DFT results

Q: What does r2SCAN on r2SCAN+rVV10 geometries give for a surface Si atom (bonded to Si and 2 Ge, and to O of the adsorbate; 0.1 Å below the adsorbate-free surface's top heavy atom) beside reacted acetic acid (turned into C2H5O2 (with H from the slab, on Si)) on Si0.5Ge0.5(100)-(2×1), with one H on each dimer atom (coverage 0.82 per nm²) (remark: one random arrangement of the alloy; other products may be lower)?
A: The Bader charge of Si (ground state) is 1.05 e and the Bader charge of Si (with the core hole, counting its charge) is 0.19 e.

Q: What does r2SCAN on r2SCAN+rVV10 geometries give for a surface Si atom (bonded to 3 O, and to O of the adsorbate; 0.9 Å below the adsorbate-free surface's top heavy atom) beside reacted H2O (split into OH (on Si) and H (on O)) on dried amorphous SiO2, with strained, exposed Si and 1.4 free OH per nm² (coverage 0.69 per nm²) (remark: one small patch, and a learned potential made the glass; the surface is metastable, as it has a lower form; other products may be lower)?
A: The Bader charge of Si (ground state) is 3.21 e and the Bader charge of Si (with the core hole, counting its charge) is 3.44 e.

Task: estimate the r2SCAN on r2SCAN+rVV10 geometries result for a surface Si atom (bonded to 3 Si, and to N of the adsorbate; 0.3 Å below the adsorbate-free surface's top heavy atom) beside intact adsorbed NMe3 on Si(100)-p(2×2) (clean, buckled dimers) (coverage 0.85 per nm²).
Answer: Bader charge of Si (ground state) 0.24 e and Bader charge of Si (with the core hole, counting its charge) -0.57 e

Q: What does DFT (r2SCAN) give for O on C's site in 4H-SiC (P63mc) (4H polytype, charge 0, on the C site with 4 Si at 1.89 Å)?
A: The Bader charge of Si (one atom 3.4 Å from the defect's centre) is 2.73 e, the Bader charge of Si (one atom 4.4 Å from the defect's centre) is 2.73 e and the Bader charge of Si (one atom 4.6 Å from the defect's centre) is 2.71 e.

Task: estimate the r2SCAN on r2SCAN+rVV10 geometries result for a surface Si atom (bonded to 3 N, and to Cl of the adsorbate; 0.3 Å below the adsorbate-free surface's top heavy atom; Si-N 1.61 to 1.77 Å, Si-adsorbate Cl 2.30 Å) beside intact adsorbed AlCl3 on beta-Si$_{3}$N$_{4}$ (0001) (clean surface) (coverage 0.67 per nm²) (remark: the surface is metastable, as it has a lower form; at best metastable, as a reacted form is lower).
Answer: Bader charge of Si (ground state) 2.97 e and Bader charge of Si (with the core hole, counting its charge) 2.75 e

Q: What does r2SCAN on r2SCAN+rVV10 geometries give for a surface Si atom (bonded to 4 Ni and Si, and to C of the adsorbate; 0.2 Å above the adsorbate-free surface's top heavy atom) beside reacted ZnMe2 (split into CH3Zn (on Ni and Si) and CH3 (on Si)) on bare NiSi (010) substrate (Pnma axes, b < a, c) (coverage 0.89 per nm²) (remark: the thin slab distorts; the surface is metastable, as it has a lower form; other products may be lower)?
A: The Bader charge of Si (ground state) is 0.94 e and the Bader charge of Si (with the core hole, counting its charge) is 0.03 e.

Task: estimate the DFT (r2SCAN) result for a nitrogen-for-oxygen substitution neighboring a silicon-for-zirconium substitution (NO–SiZr) in baddeleyite (ZrO$_{2}$) (charge -1, on the O site with 4 Zr at 2.15 to 2.27 Å, atom: Si with 3 O at 1.66 to 1.69 Å and 1 N at 1.75 Å, part of the defect).
Answer: Bader charge of Si (ground state) 3.09 e

Task: estimate the r2SCAN on r2SCAN+rVV10 geometries result for a Si atom (in SiH3; bonded to 3 H, and to Co and Si of the surface) of reacted Si2H6 (split into SiH3 (on Co) and SiH3 (on Co and Si)) on uncovered (111) face of CoSi$_{2}$ with a terminal silicon–cobalt–silicon trilayer (coverage 0.91 per nm²) (remark: other products may be lower).
Answer: Bader charge of Si (ground state) 1.82 e, Bader charge of Si (with the core hole, counting its charge) 0.77 e and adsorbate's gain of Bader electrons with the core hole (which overstates the charge transfer) 1.09